Interstitial Ru in hexagonal La2O3 [P-3m1] was studied in r2SCAN (remark: this charge state isn't settled), where its nearest-neighbour distance dNN of Ru (neighbour: O), charge +4 equals 2.08 Å.

Al-site Ru in YAG (Al5O12Y3) [No. 230] (substitutional site 16a, coordination number 6 with O ligands, mean bond length at the site 1.92 Å) was studied in r2SCAN, where its nearest-neighbour distance dNN of Ru (neighbour: O), charge -1 equals 2.13 Å and its Δr(Ru) from the lattice site, q = -1 equals 0.01 Å.

Li-site Ru in ferroelectric LiNbO3 [No. 161] was studied in HSE06 (remark: this charge state isn't settled), where its nearest-neighbour distance dNN of Ru (neighbour: O), charge +4 equals 1.92 Å, its Δr(Ru) from the lattice site, q = +4 equals 0.19 Å, its nearest-neighbour distance dNN of Ru (neighbour: O), charge +3 equals 1.94 Å, its Δr(Ru) from the lattice site, q = +3 equals 0.23 Å, its nearest-neighbour distance dNN of Ru (neighbour: O), charge +2 equals 2.00 Å and its Δr(Ru) from the lattice site, q = +2 equals 0.28 Å.

Ti-site Ru in cubic O3SrTi was studied in DD-RSH-CAM, where its nearest-neighbour distance dNN of Ru (neighbour: O), charge +1 equals 1.93 Å, its Δr(Ru) from the lattice site, q = +1 equals 0.00 Å, its nearest-neighbour distance dNN of Ru (neighbour: O), charge 0 equals 1.92 Å, its Δr(Ru) from the lattice site, q = 0 equals 0.00 Å, its nearest-neighbour distance dNN of Ru (neighbour: O), charge -1 equals 2.00 Å and its Δr(Ru) from the lattice site, q = -1 equals 0.00 Å.

Within HSE06, Ta-site Ru in ferroelectric LiO3Ta is found to have a nearest-neighbour distance dNN of Ru (neighbour: O), charge +3 of 1.73 Å, a Δr(Ru) from the lattice site, q = +3 of 0.06 Å, a nearest-neighbour distance dNN of Ru (neighbour: O), charge +2 of 1.72 Å, a Δr(Ru) from the lattice site, q = +2 of 0.04 Å, a nearest-neighbour distance dNN of Ru (neighbour: O), charge +1 of 1.79 Å and a Δr(Ru) from the lattice site, q = +1 of 0.03 Å.

Within r2SCAN, Cu-site Ru in cuprite Cu2O is found to have a nearest-neighbour distance dNN of Ru (neighbour: O), charge +1 of 1.97 Å, a Δr(Ru) from the lattice site, q = +1 of 0.00 Å, a nearest-neighbour distance dNN of Ru (neighbour: O), charge 0 of 1.99 Å, a Δr(Ru) from the lattice site, q = 0 of 0.00 Å, a nearest-neighbour distance dNN of Ru (neighbour: O), charge -1 of 1.99 Å and a Δr(Ru) from the lattice site, q = -1 of 0.03 Å.

Within r2SCAN, an interstitial Ru atom in zeta-Nb2O5 (remark: this charge state isn't settled) is found to have a nearest-neighbour distance dNN of Ru (neighbour: O), charge +1 of 2.04 Å.

Within r2SCAN, Hf-site Ru in hafnon (HfO4Si) (remark: this charge state isn't settled) is found to have a nearest-neighbour distance dNN of Ru (neighbour: O), charge 0 of 2.04 Å, a Δr(Ru) from the lattice site, q = 0 of 0.03 Å, a nearest-neighbour distance dNN of Ru (neighbour: O), charge -2 of 2.11 Å and a Δr(Ru) from the lattice site, q = -2 of 0.49 Å.

An interstitial Ru atom in alpha-O2Te was studied in HSE06 (remark: this charge state isn't settled), where its nearest-neighbour distance dNN of Ru (neighbour: O), charge +5 equals 1.74 Å, its nearest-neighbour distance dNN of Ru (neighbour: O), charge +4 equals 1.89 Å, its nearest-neighbour distance dNN of Ru (neighbour: O), charge +3 equals 1.93 Å, its nearest-neighbour distance dNN of Ru (neighbour: O), charge +2 equals 1.99 Å, its nearest-neighbour distance dNN of Ru (neighbour: O), charge 0 equals 2.06 Å and its nearest-neighbour distance dNN of Ru (neighbour: O), charge -2 equals 1.94 Å.

Hf-site Ru in o-HfO2 [No. 29] was studied in HSE06, where its nearest-neighbour distance dNN of Ru (neighbour: O), charge +3 equals 1.82 Å, its Δr(Ru) from the lattice site, q = +3 equals 0.12 Å, its nearest-neighbour distance dNN of Ru (neighbour: O), charge +2 equals 1.82 Å, its Δr(Ru) from the lattice site, q = +2 equals 0.06 Å, its nearest-neighbour distance dNN of Ru (neighbour: O), charge +1 equals 1.88 Å and its Δr(Ru) from the lattice site, q = +1 equals 0.29 Å.

Within HSE06, W-site Ru in O3W [No. 14] is found to have a nearest-neighbour distance dNN of Ru (neighbour: O), charge -1 of 1.77 Å, a Δr(Ru) from the lattice site, q = -1 of 0.13 Å, a nearest-neighbour distance dNN of Ru (neighbour: O), charge -2 of 1.78 Å, a Δr(Ru) from the lattice site, q = -2 of 0.13 Å, a nearest-neighbour distance dNN of Ru (neighbour: O), charge -3 of 1.91 Å and a Δr(Ru) from the lattice site, q = -3 of 0.15 Å.

An interstitial Ru atom in monoclinic O2Zr [No. 14] was studied in HSE06, where its nearest-neighbour distance dNN of Ru (neighbour: O), charge -2 equals 2.01 Å.

Ru on Ta's site in B-Ta2O5 [C2/c] was studied in HSE06, where its nearest-neighbour distance dNN of Ru (neighbour: O), charge 0 equals 1.80 Å, its Δr(Ru) from the lattice site, q = 0 equals 0.11 Å, its nearest-neighbour distance dNN of Ru (neighbour: O), charge -1 equals 1.82 Å, its Δr(Ru) from the lattice site, q = -1 equals 0.13 Å, its nearest-neighbour distance dNN of Ru (neighbour: O), charge -2 equals 1.94 Å and its Δr(Ru) from the lattice site, q = -2 equals 0.19 Å.

Within DD-RSH-CAM, Ti-site Ru in tetragonal BaO3Ti [No. 99] (remark: the perfect host is probably unstable at 0 K; this charge state isn't settled) is found to have a nearest-neighbour distance dNN of Ru (neighbour: O), charge +4 of 1.82 Å, a Δr(Ru) from the lattice site, q = +4 of 0.16 Å, a nearest-neighbour distance dNN of Ru (neighbour: O), charge +2 of 1.83 Å, a Δr(Ru) from the lattice site, q = +2 of 0.17 Å, a nearest-neighbour distance dNN of Ru (neighbour: O), charge +1 of 1.83 Å and a Δr(Ru) from the lattice site, q = +1 of 0.14 Å.

Within r2SCAN, Sn-site Ru in cassiterite (O2Sn) (remark: this charge state isn't settled) is found to have a nearest-neighbour distance dNN of Ru (neighbour: O), charge +2 of 1.94 Å and a Δr(Ru) from the lattice site, q = +2 of 0.00 Å.

An interstitial Ru atom in bixbyite In2O3 was studied in HSE06, where its nearest-neighbour distance dNN of Ru (neighbour: O), charge +5 equals 1.92 Å, its nearest-neighbour distance dNN of Ru (neighbour: O), charge +4 equals 1.91 Å, its nearest-neighbour distance dNN of Ru (neighbour: O), charge +3 equals 2.02 Å and its nearest-neighbour distance dNN of Ru (neighbour: O), charge +2 equals 2.15 Å.

Within DD-RSH-CAM, interstitial Ru in alpha-Al2O3 [R-3c] (remark: this charge state isn't settled) is found to have a nearest-neighbour distance dNN of Ru (neighbour: O), charge +5 of 1.88 Å, a nearest-neighbour distance dNN of Ru (neighbour: O), charge +4 of 1.93 Å, a nearest-neighbour distance dNN of Ru (neighbour: O), charge +3 of 1.97 Å, a nearest-neighbour distance dNN of Ru (neighbour: O), charge +2 of 2.03 Å, a nearest-neighbour distance dNN of Ru (neighbour: O), charge +1 of 2.07 Å and a nearest-neighbour distance dNN of Ru (neighbour: O), charge 0 of 2.19 Å.

An interstitial Ru atom in O6Pb2TiZr [No. 160] was studied in HSE06 (remark: this charge state isn't settled), where its nearest-neighbour distance dNN of Ru (neighbour: O), charge 0 equals 2.12 Å.

Within DD-RSH-CAM, interstitial Ru in Si2ON2 [Cmc21] is found to have a nearest-neighbour distance dNN of Ru (neighbour: O), charge +3 of 2.01 Å, a nearest-neighbour distance dNN of Ru (neighbour: N), charge +2 of 2.15 Å, a nearest-neighbour distance dNN of Ru (neighbour: N), charge +1 of 2.18 Å, a nearest-neighbour distance dNN of Ru (neighbour: O), charge 0 of 2.10 Å, a nearest-neighbour distance dNN of Ru (neighbour: N), charge -1 of 2.19 Å and a nearest-neighbour distance dNN of Ru (neighbour: N), charge -2 of 2.13 Å.

Within r2SCAN, Pb-site Ru in tetragonal O3PbTi is found to have a nearest-neighbour distance dNN of Ru (neighbour: O), charge +4 of 1.63 Å, a Δr(Ru) from the lattice site, q = +4 of 0.79 Å, a nearest-neighbour distance dNN of Ru (neighbour: O), charge +1 of 1.95 Å, a Δr(Ru) from the lattice site, q = +1 of 1.18 Å, a nearest-neighbour distance dNN of Ru (neighbour: O), charge 0 of 2.01 Å and a Δr(Ru) from the lattice site, q = 0 of 1.30 Å.